We ran r²SCAN+rVV10//rev-vdW-DF2 on the reaction Ru(C2H5)Cp(CO)2* + O* → Ru(C2H5)Cp(CO)* + CO2* on Ru(10-15) (remark: this method puts whole depositions too far uphill) and found that its reaction energy with each species adsorbed separately is -0.88 eV.